DFT results

Formula & Space group & Method & Static dielectric constant ε$_{s}$ (AMSET input) & Effective polar optical phonon energy ħω_po [meV] \\
\hline
Al2 P1 Sb1 & I-42d, #122 & phonons at Γ and the response to a field (r2SCAN+rVV10) & 10.9 & 52 \\